Calculated properties

OFR2 gives Ti2MoSi2 (space group P4/mbm) a N(E) within ~0.4 eV of E_F of 0.499 states/eV per atom.

DFT (r2SCAN) gives neutral Ge on the Cr site in CrNiGe (space group Cmcm) (24-atom cell) a N(E) within ~0.4 eV of E_F of 0.449 states/eV per atom, a spin polarization near the Fermi level of -2.10 %, a total spin moment m_s of the cell of 2.245 Bohr magnetons and a largest local spin magnetic moment μ_spin of 3.026 Bohr magnetons.

WC gives a Co substitutional on Ru (site 2 of 4) in Ru7Ni3 (space group P-6m2) (14.3% Co) a N(E) within ~0.4 eV of E_F of 1.230 states/eV per atom, a spin polarization near the Fermi level of -13.36 %, a total spin moment m_s of the cell of 1.902 Bohr magnetons and a largest local spin magnetic moment μ_spin of 0.954 Bohr magnetons.

optB86b-vdW gives Ag9Zn2Ga (space group P4/mmm) a N(E) within ~0.4 eV of E_F of 0.295 states/eV per atom.

rev-vdW-DF2 gives ZrWN2 (space group P-6) a N(E) within ~0.4 eV of E_F of 0.172 states/eV per atom.

hybrid DFT (HSE06) gives a neutral La vacancy (12-fold site) in La2Ni3Ga2 (space group P2_1/m) (28-atom cell) a N(E) within ~0.4 eV of E_F of 0.459 states/eV per atom.

DFT (LDA) gives Sr4Mg4Ga3Sn (space group Pm) a N(E) within ~0.4 eV of E_F of 0.622 states/eV per atom.

hybrid DFT (HSE06) gives neutral Sc on the Rh site in ScRhCoIn (space group F-43m) (32-atom cell) a N(E) within ~0.4 eV of E_F of 0.453 states/eV per atom, a spin polarization near the Fermi level of -8.24 %, a total spin moment m_s of the cell of 6.583 Bohr magnetons and a largest local spin magnetic moment μ_spin of 1.673 Bohr magnetons.

DFT (LDA) predicts that Ga substituting for Zn in HfCu4Zn4 (space group I4/mmm) (1 in 12) has a N(E) within ~0.4 eV of E_F of 0.342 states/eV per atom.

hybrid DFT (HSE06) gives a Zn substitutional on Pd in YPdAs2 (space group C2/m) (1 in 8) (remark: doubtful: the cell isn't fully relaxed) a N(E) within ~0.4 eV of E_F of 0.416 states/eV per atom.

DFT-PBEsol predicts that Ti5Se8 (space group C2/m) has a N(E) within ~0.4 eV of E_F of 0.621 states/eV per atom.

DFT (r2SCAN) predicts that an Os substitutional on Fe in B2 iron monosilicide (3.12% Os) (remark: doubtful) has a N(E) within ~0.4 eV of E_F of 0.393 states/eV per atom.

r²SCAN+rVV10 gives CrRh2Se4 (space group P-1) a N(E) within ~0.4 eV of E_F of 0.346 states/eV per atom and a largest local spin magnetic moment μ_spin of 3.336 Bohr magnetons.

DFT-PBEsol gives a Zn substitutional on Ag in Sc4Ag2CuAl (space group R-3m) (1 in 8) a N(E) within ~0.4 eV of E_F of 0.853 states/eV per atom.

hybrid DFT (HSE06) gives Hf2Nb3MoN6 (space group Amm2) a N(E) within ~0.4 eV of E_F of 0.260 states/eV per atom.

hybrid DFT (HSE06) predicts that Sr3Ag8Sn (space group Cm) has a N(E) within ~0.4 eV of E_F of 0.339 states/eV per atom.

DFT (r2SCAN) predicts that a neutral Hf vacancy (site 1 of 2) in Hf2CSn (space group R3m) (28-atom cell) has a N(E) within ~0.4 eV of E_F of 0.324 states/eV per atom.

hybrid DFT (HSE06) gives a neutral Al vacancy in Ca2RhAl3 (space group R-3m) (24-atom cell) a N(E) within ~0.4 eV of E_F of 0.415 states/eV per atom.

hybrid DFT (HSE06) gives a Cd substitutional on Mg (site 4 of 7) in Mg14YSn (space group Amm2) (1 in 42) a N(E) within ~0.4 eV of E_F of 0.396 states/eV per atom.

DFT (r2SCAN) gives a neutral Zr interstitial in Zr2Ru12Si7 (space group P-6) (42-atom cell) a N(E) within ~0.4 eV of E_F of 0.664 states/eV per atom.

r²SCAN+rVV10 predicts that a Ti substitutional on Hf (site 1 of 2) in Hf2TaNb3N6 (space group P3m1) (1 in 8) has a N(E) within ~0.4 eV of E_F of 0.253 states/eV per atom.

hybrid DFT (HSE06) gives Cu2ZnGeS2Te2 (space group Fmm2) a N(E) within ~0.4 eV of E_F of 0.031 states/eV per atom.

DFT-PBEsol gives a Mn substitutional on Cu in Ni2CuIn2 (space group P-3m1) (1 in 6) a N(E) within ~0.4 eV of E_F of 0.558 states/eV per atom, a spin polarization near the Fermi level of 1.01 %, a total spin moment m_s of the cell of 3.987 Bohr magnetons and a largest local spin magnetic moment μ_spin of 3.496 Bohr magnetons.

DFT-PBEsol predicts that a Pb substitutional on Ga (site 2 of 3) in Y2PdAu3Ga4 (space group C222) (1 in 12) has a N(E) within ~0.4 eV of E_F of 0.491 states/eV per atom.